Relaxed structures from a DFT study of interstitial H near the interface of orthorhombic HfO2(100) on amorphous SiO2

They can include metastable forms and reference structures, such as a clean host or a free molecule. Learned potentials proposed many of the starting structures, and made any amorphous part.

A periodic cell (HHf100O348Si74, charge +1), relaxed in HSE06:
523
Lattice="11.312 11.2991 0 -11.2096 11.2991 0 0 0 25.829" pbc="T T T"
O -1.593 7.959 -0.002
O -0.096 10.203 0.045
O -1.596 19.296 0.021
O -0.048 21.524 0.034
O 2.829 5.994 0.054
O -4.503 12.395 0.142
O -6.317 7.65 0.217
O 4.683 7.777 0.215
O 6.776 12.375 0.159
O 2.913 17.322 0.161
O 0.366 6.755 0.271
O 7.123 8.809 0.293
O -4.014 8.855 0.254
O -1.937 13.211 0.296
O 9.324 13.223 0.296
O 0.371 18.087 0.32
O -8.821 10.919 0.385
O 2.447 10.852 0.355
O 4.891 15.437 0.442
O -6.33 15.51 0.429
Hf -8.811 13.123 0.949
Hf -2.138 15.426 0.946
Hf 1.126 16.28 0.95
Hf -2.195 4.121 0.96
Hf 1.079 4.942 0.961
Hf 2.453 13.162 0.965
Hf -7.715 9.298 1.079
Hf 4.571 5.955 1.237
Hf 0.013 8.544 1.193
Hf -4.459 10.701 1.247
Hf 0.031 19.885 1.198
Hf 6.831 10.701 1.277
Hf -5.338 14.124 1.345
Hf 4.664 17.185 1.281
Hf -3.069 7.382 1.387
Hf 3.631 9.506 1.374
Hf -0.796 11.908 1.444
Hf 10.482 11.915 1.423
Hf 5.927 14.096 1.363
Hf -3.033 18.69 1.409
O 8.767 10.699 1.728
O 1.937 8.428 1.778
O -2.506 10.716 1.751
O -6.984 12.931 1.783
O 4.274 12.877 1.804
O -0.347 15.013 1.845
O -0.401 3.711 1.858
O -4.708 6.181 1.868
O -4.713 17.538 1.861
O 1.898 19.74 1.893
O 0.94 1.099 2.443
O 2.004 3.4 2.438
O -5.942 10.067 2.394
O -3.544 14.637 2.409
O 7.722 14.632 2.425
O 2.066 14.705 2.429
O -1.377 7.909 2.539
O 5.356 10.093 2.48
O 1.01 12.389 2.456
O -2.409 5.601 2.571
O 3.19 5.581 2.594
O -7.112 7.891 2.635
O -2.387 16.911 2.57
O -1.327 19.211 2.563
O 4.169 7.912 2.724
O -0.256 10.187 2.667
O -4.744 12.327 2.71
O 6.531 12.336 2.725
O 3.275 16.877 2.663
O -0.218 21.502 2.674
O 0.712 6.173 2.909
O 0.77 17.423 2.935
O -3.779 8.637 2.977
O 7.486 8.653 3.003
O -8.239 10.702 3.013
O 3.045 10.688 3.039
O -5.915 15.289 3.047
O 5.346 15.282 3.046
O -1.493 1.625 3.105
O -1.435 12.929 3.108
Hf 0.261 2.84 3.616
Hf -4.233 5.103 3.643
Hf 2.411 7.294 3.615
Hf -6.609 11.824 3.594
Hf 0.311 14.154 3.609
Hf -4.192 16.402 3.635
Hf 2.467 18.606 3.606
Hf -2.026 9.661 3.697
Hf 9.248 9.664 3.724
Hf 4.708 11.869 3.674
Hf 3.426 4.061 3.988
Hf -1.003 6.289 4.009
Hf -5.626 8.567 3.954
Hf 5.669 8.554 4.027
Hf -9.992 10.84 3.974
Hf 1.24 10.86 3.999
Hf -3.294 13.118 4.01
Hf 7.993 13.124 4.021
Hf 3.471 15.375 4.02
Hf -0.949 17.585 4.014
O -0.951 4.237 4.517
O -5.458 6.509 4.473
O 5.822 6.508 4.5
O 1.263 8.764 4.466
O -3.183 11.066 4.519
O 8.066 11.069 4.529
O -7.72 13.278 4.453
O 3.534 13.281 4.469
O -0.91 15.53 4.51
O 1.304 20.059 4.501
O 0.515 1.288 5.011
O -1.722 8.083 5.035
O -6.208 10.329 5.007
O 5.047 10.33 5.046
O 0.557 12.6 5.02
O -3.935 14.871 5.041
O 2.753 5.81 5.072
O 7.33 14.864 5.056
O 2.789 17.116 5.112
O -1.676 19.382 5.053
O 1.674 3.545 5.204
O -2.821 5.815 5.195
O -7.33 8.062 5.233
O -0.568 10.348 5.237
O 1.722 14.845 5.209
O -2.769 17.112 5.2
O -0.532 21.643 5.249
O 3.944 8.053 5.282
O -5.048 12.605 5.295
O 6.188 12.605 5.29
O 0.195 6.527 5.697
O -4.333 8.802 5.667
O 6.94 8.81 5.706
O -8.797 11.056 5.707
O 2.457 11.056 5.71
O -2.086 13.329 5.746
O -6.561 15.554 5.713
O 4.706 15.561 5.719
O 0.224 17.818 5.715
O 9.186 13.331 5.752
Hf -2.193 4.083 6.285
Hf 4.557 6.318 6.281
Hf 0.074 8.603 6.252
Hf -4.435 10.861 6.261
Hf 6.83 10.869 6.289
Hf -8.91 13.101 6.26
Hf 2.341 13.104 6.277
Hf -2.144 15.377 6.28
Hf 4.603 17.635 6.267
Hf 0.129 19.902 6.258
Hf 1.355 5.116 6.64
Hf -3.18 7.407 6.581
Hf -7.622 9.648 6.599
Hf 3.636 9.647 6.62
Hf -0.898 11.937 6.605
Hf 10.378 11.932 6.604
Hf -5.379 14.175 6.648
Hf -3.114 18.695 6.6
Hf 5.88 14.184 6.661
Hf 1.405 16.421 6.651
O -4.863 6.211 7.101
O 1.907 8.532 7.122
O -4.809 17.516 7.114
O 1.967 19.828 7.127
O -0.362 3.971 7.157
O -2.62 10.79 7.154
O 8.643 10.796 7.168
O -7.095 13.041 7.175
O 4.164 13.041 7.181
O -0.314 15.263 7.159
O 0.832 1.14 7.57
O -1.394 7.934 7.614
O -5.864 10.207 7.629
O 0.876 12.437 7.58
O -1.34 19.232 7.633
O 3.132 5.651 7.662
O 5.4 10.207 7.651
O -3.604 14.733 7.697
O 7.659 14.732 7.702
O 3.194 16.946 7.677
O -2.517 5.671 7.81
O -6.996 7.949 7.831
O -0.268 10.179 7.795
O -2.461 16.967 7.819
O -0.211 21.477 7.797
O 1.985 3.384 7.903
O 4.256 7.952 7.858
O -4.711 12.46 7.936
O 6.552 12.459 7.933
O 2.033 14.68 7.908
O 0.763 6.244 8.325
O -3.759 8.529 8.318
O 7.507 8.529 8.335
O 0.818 17.541 8.335
O -1.518 1.746 8.41
O -8.187 10.781 8.356
O 3.068 10.789 8.365
O -1.471 13.043 8.407
O 5.288 15.243 8.412
O -5.974 15.25 8.406
Hf 0.188 2.873 8.923
Hf -4.34 5.202 8.891
Hf 2.493 7.4 8.863
Hf -2.07 9.7 8.857
Hf 9.197 9.699 8.864
Hf -6.483 11.938 8.93
Hf 4.778 11.941 8.941
Hf 0.233 14.173 8.927
Hf -4.287 16.496 8.896
Hf 2.552 18.702 8.861
Hf -10.035 10.777 9.131
Hf 1.217 10.784 9.135
Hf -1.09 6.395 9.164
Hf -1.035 17.695 9.175
Hf 3.415 4.016 9.333
Hf -5.58 8.671 9.273
Hf 5.682 8.669 9.285
Hf -3.311 13.215 9.328
Hf 7.956 13.218 9.33
Hf 3.462 15.322 9.337
O 1.207 8.734 9.639
O 1.257 20.026 9.642
O -5.587 6.577 9.668
O 5.68 6.576 9.677
O -0.986 4.33 9.806
O -0.93 15.628 9.816
O -3.021 11.215 9.932
O 8.248 11.218 9.946
O -7.687 13.251 9.966
O 3.57 13.252 9.974
O 0.644 1.219 10.07
O 0.679 12.52 10.087
O 2.724 5.811 10.228
O -1.697 8.136 10.207
O -6.114 10.434 10.221
O 5.136 10.434 10.234
O 2.77 17.114 10.237
O -1.646 19.436 10.219
O -0.595 10.34 10.332
O -0.539 21.639 10.331
O -2.882 5.952 10.369
O -3.933 14.998 10.383
O 7.324 15 10.38
O -2.827 17.247 10.375
O -7.39 8.17 10.504
O 3.871 8.165 10.517
O 1.601 3.528 10.594
O -5.049 12.749 10.586
O 6.21 12.748 10.582
O 1.651 14.828 10.599
O -4.285 8.92 10.936
O 0.004 6.542 10.991
O 6.971 8.921 10.951
O -6.572 15.588 11.028
O 4.686 15.595 11.03
O 0.055 17.838 11.003
O -2.156 2.2 11.128
O -9.007 10.808 11.091
O 2.25 10.813 11.096
O -2.099 13.495 11.126
Hf 4.444 6.378 11.419
Hf 0.124 8.634 11.415
Hf 4.491 17.686 11.416
Hf 0.177 19.933 11.42
Hf -2.258 4.26 11.468
Hf -9.043 12.84 11.483
Hf 2.213 12.846 11.491
Hf -2.201 15.554 11.474
Hf -4.552 10.924 11.637
Hf 6.703 10.924 11.645
Hf 9.984 11.701 11.649
Hf -1.26 11.707 11.655
Hf 1.228 5.25 11.825
Hf -3.057 7.535 11.819
Hf 1.28 16.548 11.84
Hf -3.006 18.829 11.825
O -4.902 6.347 12.13
Hf -5.321 14.335 12.079
Hf 5.936 14.338 12.076
O -4.848 17.629 12.138
O 1.816 8.206 12.27
Hf -7.925 9.474 12.293
Hf 3.339 9.467 12.281
O 1.869 19.509 12.276
O -0.446 3.976 12.476
O -0.398 15.269 12.506
O 0.282 1.469 12.56
O -2.824 11.043 12.556
O 8.429 11.045 12.568
O 0.336 12.774 12.591
O 3.007 5.775 12.8
O 3.059 17.089 12.807
O -1.392 8.156 12.858
O -0.299 10.283 12.906
O -7.746 12.275 12.924
O 3.51 12.288 12.932
O -1.34 19.452 12.861
O -0.257 21.582 12.903
O -2.506 5.783 12.956
O -6.087 10.347 13.045
O 5.167 10.35 13.049
O -2.45 17.079 12.956
O -6.66 7.721 13.134
O 4.605 7.706 13.14
O -5.132 12.554 13.088
O 6.122 12.557 13.086
O 1.884 3.252 13.236
O 1.946 14.567 13.24
O -3.755 15.082 13.189
O 7.496 15.09 13.184
Si 0.271 2.852 13.37
Si 0.336 14.156 13.404
Si -5.179 7.209 13.543
O -3.987 8.244 13.521
O 7.273 8.231 13.529
O -6.687 14.689 13.547
Si 6.084 7.192 13.552
O 4.582 14.701 13.551
O 0.803 5.82 13.745
Si -6.426 11.8 13.745
Si 4.829 11.804 13.747
O 0.858 17.127 13.758
Si -0.941 9.25 13.995
Si -0.897 20.551 13.994
Si -3.475 5.136 14.109
Si -3.409 16.427 14.114
O -8.539 9.84 14.163
O 2.726 9.829 14.154
Si 2.281 6.087 14.29
Si 2.335 17.404 14.299
Si 3.154 3.476 14.353
Si 3.214 14.794 14.358
O -4.809 5.986 14.582
O -4.745 17.271 14.592
O -0.324 2.634 14.803
O 0.329 8.69 14.802
O 0.374 20 14.805
O -0.191 13.947 14.865
O 2.883 4.849 15.145
Si 1.902 8.884 15.148
O -2.061 9.593 15.109
O 9.182 9.587 15.1
O 2.556 7.399 15.158
O 2.948 16.169 15.15
O 2.601 18.717 15.172
Si 1.944 20.202 15.163
O -6.449 11.96 15.371
O 4.809 11.969 15.373
O -8.368 13.61 15.436
O 2.902 13.635 15.447
O -2.518 16.258 15.444
O -2.604 4.965 15.452
O -10.863 11.556 15.928
O 0.449 11.572 16.005
Si -0.269 1.724 16.134
Si -0.178 13.037 16.198
Si -7.124 13.106 16.331
Si 4.145 13.119 16.335
O -1.788 7.333 16.404
O -1.717 18.631 16.396
O -6.194 14.442 16.488
O 5.089 14.444 16.499
Si -2.06 8.922 16.599
O -1.734 12.838 16.583
O 9.502 12.833 16.572
Si -2.024 20.215 16.589
Si -1.888 5.751 16.683
O 1.834 9.474 16.673
Si -1.818 17.049 16.681
O 1.857 20.807 16.683
O -0.487 4.998 16.987
O -0.429 16.29 17.031
Si 0.605 10.409 17.144
Si 0.611 21.74 17.118
O 0.545 2.602 17.215
O -3.754 14.367 17.241
O 0.592 13.901 17.323
O 7.519 14.373 17.292
O -3.479 9.143 17.402
O 7.76 9.116 17.389
O -0.806 9.615 17.38
O -0.79 20.935 17.373
Si -5.206 14.883 17.686
Si 6.061 14.888 17.71
O -7.536 12.68 17.845
O 3.72 12.688 17.844
Si -2.57 13.459 17.812
Si 8.712 13.458 17.828
Si -0.199 3.782 18.027
O -2.646 5.554 18.081
Si -0.182 15.09 18.104
O -5.146 16.458 18.079
O 6.125 16.463 18.104
O -2.609 16.869 18.06
O 0.968 11.174 18.527
O -10.393 11.297 18.462
O -1.538 3.082 18.644
O -3.223 12.259 18.658
O 8.08 12.256 18.682
O -1.546 14.388 18.662
Si -4.2 8.899 18.861
Si 7.052 8.89 18.855
Si -3.908 17.092 18.947
Si -3.946 5.801 18.969
O -5.671 14.072 19.002
O 5.575 14.073 19.015
O -5.816 9.03 19.143
O 0.742 4.282 19.212
O 5.438 9.05 19.152
O -3.956 7.369 19.264
O 7.264 7.357 19.265
Si -6.96 13.154 19.304
Si 4.283 13.159 19.307
O 0.68 15.595 19.344
O 1.291 6.866 19.63
O 1.292 18.165 19.663
O -3.502 9.935 19.887
O 7.776 9.915 19.872
Si -2.799 11.38 19.937
Si 0.377 22.219 19.936
Si 0.32 10.874 19.972
O -1.222 11.229 19.96
Si 8.465 11.366 19.964
O 0.601 20.642 20.027
O 10.039 11.231 20.07
O -6.489 11.853 20.11
O 4.755 11.858 20.116
O 0.495 9.3 20.2
Si 1.146 5.386 20.276
O -3.83 5.055 20.389
O -8.192 8.674 20.366
O 3.061 8.706 20.404
O -7.91 13.968 20.352
O 3.318 13.958 20.355
O -3.768 16.323 20.352
Si 1.18 16.71 20.361
Si 1.582 19.5 20.532
Si 1.546 8.163 20.563
Si -6.59 8.758 20.563
Si 4.673 8.785 20.575
O 2.567 5.062 20.942
O 2.652 16.384 20.907
O -10.204 11.737 21.104
O 0.991 11.73 21.149
O 5.102 15.648 21.205
O -6.156 15.707 21.206
O -6.078 7.419 21.32
O 5.172 7.441 21.328
O -3.193 12.191 21.253
O 7.997 12.155 21.268
Si 3.556 3.895 21.411
Si 3.59 15.193 21.404
O 0.056 5.466 21.485
Si -4.63 15.917 21.647
O -6.229 9.897 21.659
O 5.04 9.919 21.675
Si -6.523 11.47 21.684
Si 4.723 11.49 21.691
Si 6.609 15.913 21.668
O 0.213 16.807 21.661
O 1.139 7.765 22.099
O 1.102 19.228 22.06
O -4.019 14.552 22.226
O 7.259 14.556 22.231
O 3.29 11.732 22.34
O -7.942 11.75 22.344
Si -3.967 12.96 22.401
Si 7.267 12.965 22.414
Si -9.516 11.953 22.53
Si 1.722 11.95 22.55
O -5.444 12.328 22.522
O 5.771 12.371 22.543
Si 0.402 6.435 22.73
O -4.776 5.763 22.811
Si 5.466 6.981 22.849
O -4.64 17.099 22.766
Si 0.486 17.922 22.81
Si -5.807 7.015 22.865
O 3.387 3.614 23.003
O 3.382 14.945 22.998
O 1.38 2.123 23.139
O 1.41 13.407 23.171
O 4.111 6.458 23.555
O -0.896 6.688 23.639
O -10.017 10.874 23.643
O 4.13 17.986 23.632
O 1.569 5.829 23.672
O -5.097 8.216 23.718
O 1.256 10.844 23.667
O -0.87 18.081 23.668
O 6.016 8.212 23.772
H 2.068 8.667 23.756
O -3.117 12.723 23.763
O 8.123 12.717 23.77
O 1.65 17.528 23.843
Si 2.507 2.822 24.113
Si 2.541 14.136 24.122
Si 2.754 6.651 24.412
O 2.391 8.25 24.563
Si 2.866 18.259 24.638
O -7.9 13.018 24.951
O 3.346 13.033 24.963
O 2.71 19.783 25.146
Si -1.108 6.412 25.242
Si -5.39 8.682 25.217
Si -10.116 11.062 25.225
Si 5.735 8.72 25.263
Si 1.134 11.064 25.253
Si -3.304 13.232 25.255
Si 7.955 13.231 25.261
Si -1.084 17.752 25.253
O 1.877 3.547 25.49
O -0.63 4.769 25.52
O 1.912 14.873 25.483
O -0.583 16.104 25.507
O -6.058 10.104 25.613
O -3.793 14.731 25.61
O 7.45 14.722 25.629
O 0.581 1.227 25.747
O 5.15 10.172 25.699
O -2.659 5.884 25.794
O 0.643 12.523 25.776
O -2.621 17.198 25.808
